Calculated properties

Y-doped Al (0.08% Y, grain size d = 200 nm, Σ5(310) GBs) / VASP (PBEsol) with Borisov's relation / activation energy of the metal in the covered boundary: 1.30 eV / segregation energy: -1.34 eV / log10 of the lifetime in hours: 3.61
Cu with 0.18% Nb, 200 nm grains and Σ5(100) twist boundaries / VASP (PBEsol) with Borisov's relation / activation energy of the metal in the covered boundary: 1.13 eV / solute left in the grains: 0.144 at% / segregation energy: -0.708 eV / log10 of the lifetime in hours: 4.93
Cu with 0.3% In, 80 nm grains and Σ5(310) boundaries / our DFT code (PBE) with saddles / activation energy of the metal in the covered boundary: 1.07 eV / solute left in the grains: 0.157 at% / segregation energy: -0.846 eV / log10 of the lifetime in hours: 4.13
Y-doped Al (0.155% Y, grain size d = 120 nm, Σ5(310) GBs) / VASP (PBEsol) with Borisov's relation / activation energy of the metal in the covered boundary: 1.30 eV / solute left in the grains: 0.049 at% / segregation energy: -1.34 eV / log10 of the lifetime in hours: 3.61
Y-doped Al (0.3% Y, grain size d = 200 nm, Σ5(310) GBs) / our DFT code (PBE) with saddles / activation energy of the metal in the covered boundary: 1.13 eV / segregation energy: -1.39 eV / log10 of the lifetime in hours: 3.59
Zr-doped Cu (0.185% Zr, grain size d = 75 nm, Σ5(310) GBs) / GGA-PBE / activation energy of the metal in the covered boundary: 1.36 eV / segregation energy: -1.80 eV
Zr-doped Cu (0.22% Zr, grain size d = 60 nm, Σ5(310) GBs) / GGA-PBE / activation energy of the metal in the covered boundary: 1.36 eV / segregation energy: -1.80 eV
Zr-doped Cu (0.16% Zr, grain size d = 80 nm, Σ5(310) GBs) / our DFT code (PBE) with saddles / activation energy of the metal in the covered boundary: 1.35 eV / solute left in the grains: 0.016 at% / segregation energy: -1.63 eV / log10 of the lifetime in hours: 6.35
Y-doped Cu (0.15% Y, grain size d = 120 nm, Σ5(310) GBs) / GGA-PBE / activation energy of the metal in the covered boundary: 0.986 eV / segregation energy: -2.18 eV